Crystal	Space group	System	Method	Result
GeBrI	-	2D sheet, +0.5% biaxial strain in its plane	PBEsol	mean nearest-neighbour distance 2.864 Å; separation of the outermost nuclei along the surface normal 3.296 Å; shortest I nearest-neighbour distance 2.970 Å; longest I–neighbour distance in the first coordination sphere 2.970 Å
ordered Sn0.5Si0.5HfO4	Cmm2	on the lattice of SnGe2SiO8	PBEsol	mean nearest-neighbour distance 1.817 Å; average of the 6 shortest interatomic distances from the Hf site 1.987 Å
Y2AlN3	P63mc	on the lattice of In2AlN3	PBEsol	mean nearest-neighbour distance 1.997 Å; average of the 4 shortest interatomic distances from the Y site 2.142 Å
InSn2NbO6	P4/mmm	on the lattice of InPb2NbO6	PBEsol	mean nearest-neighbour distance 2.149 Å; average of the 12 shortest interatomic distances from the Sn site 2.907 Å
BaFCl	P4/nmm	on the lattice of BaFBr	PBE	mean nearest-neighbour distance 2.951 Å; average of the 9 shortest interatomic distances from the Cl site 3.446 Å
YSc3In3N7	I4mm	+5.4% shear strain between [110] and [001]	PBE	mean nearest-neighbour distance 2.272 Å; shortest In nearest-neighbour distance 2.314 Å; longest In–neighbour distance in the first coordination sphere 2.369 Å
MnFe2	Cmmm	+1.5% biaxial strain in the (001) plane, other dimensions held	PBE	mean nearest-neighbour distance 2.446 Å; shortest Mn nearest-neighbour distance 2.434 Å; longest Mn–neighbour distance in the first coordination sphere 2.891 Å
BaCu3O4	Cmmm	+2.4% shear strain between [100] and [001]	LDA	mean nearest-neighbour distance 2.002 Å; shortest Cu nearest-neighbour distance 1.887 Å; longest Cu–neighbour distance in the first coordination sphere 1.926 Å
LaLuTaNbO8	P2	+2% biaxial strain in the (010) plane, other dimensions held	r²SCAN	mean nearest-neighbour distance 2.002 Å; shortest Nb nearest-neighbour distance 1.869 Å; longest Nb–neighbour distance in the first coordination sphere 1.980 Å
KLaSn2O6	Amm2	on the lattice of KLaTi2O6	PBEsol	mean nearest-neighbour distance 2.091 Å; average of the 6 shortest interatomic distances from the Sn site 1.959 Å
Pb3Hg3STe5	Pmmm	on the lattice of Pb3Sn3STe5	r²SCAN	mean nearest-neighbour distance 3.139 Å; average of the 6 shortest interatomic distances from the Hg site 3.191 Å
TaVO5	P21/m	on the lattice of TaNbO5	PBEsol	mean nearest-neighbour distance 1.828 Å; average of the 6 shortest interatomic distances from the V site 1.980 Å
rhombohedral BiAlO3	R3c	+1.8% shear strain between [0001] and [1-100]	PBE	mean nearest-neighbour distance 1.980 Å; shortest O nearest-neighbour distance 1.893 Å; longest O–neighbour distance in the first coordination sphere 2.027 Å
ZrTa3C4	C2/m	+1% biaxial strain in the (001) plane, other dimensions held	r²SCAN	mean nearest-neighbour distance 2.247 Å; shortest C nearest-neighbour distance 2.224 Å; longest C–neighbour distance in the first coordination sphere 2.324 Å
ScInGa2O6	P-3m1	-3% biaxial strain in the (10-10) plane, other dimensions held	PBEsol	mean nearest-neighbour distance 1.936 Å; shortest In nearest-neighbour distance 2.141 Å; longest In–neighbour distance in the first coordination sphere 2.158 Å
CuC6	P6/mmm	on the lattice of AuC6	PBEsol	mean nearest-neighbour distance 1.655 Å; average of the 12 shortest interatomic distances from the Cu site 3.086 Å
NiBr2	-	2D sheet	PBE	mean nearest-neighbour distance 2.552 Å; separation of the outermost nuclei along the surface normal 2.813 Å; lattice parameter a 3.689 Å; average of the 3 shortest interatomic distances from the Br site 2.552 Å
CdInGaSe4	I-4	-4.5% biaxial strain in the (110) plane, other dimensions held	r²SCAN	mean nearest-neighbour distance 2.447 Å; shortest Se nearest-neighbour distance 2.383 Å; longest Se–neighbour distance in the first coordination sphere 2.629 Å
CoNiCu	Imm2	+2.4% shear strain between [010] and [100]	PBEsol	mean nearest-neighbour distance 2.440 Å; shortest Cu nearest-neighbour distance 2.449 Å; longest Cu–neighbour distance in the first coordination sphere 2.509 Å
ordered Ga0.5Al0.5Ru	Fm-3m	on the lattice of GaNi2Al	PBEsol	mean nearest-neighbour distance 2.482 Å; average of the 8 shortest interatomic distances from the Ru site 2.482 Å
ScTi2BiO6	R3	on the lattice of ScAl2BiO6	PBEsol	mean nearest-neighbour distance 1.965 Å; average of the 6 shortest interatomic distances from the Ti site 1.952 Å
BC2N	Pmm2	-2.25% biaxial strain in the (100) plane, other dimensions held	PBE	mean nearest-neighbour distance 1.534 Å; shortest C nearest-neighbour distance 1.519 Å; longest C–neighbour distance in the first coordination sphere 1.557 Å
La2OSe2	Pnma	on the lattice of Gd2OSe2	PBEsol	mean nearest-neighbour distance 2.546 Å; La-site bond distance averaged over the first neighbor shell 2.356 Å
ReMoO6	P6/mmm	+3% biaxial strain in the (10-10) plane, other dimensions held	PBEsol	mean nearest-neighbour distance 1.909 Å; shortest Re nearest-neighbour distance 1.899 Å; longest Re–neighbour distance in the first coordination sphere 1.940 Å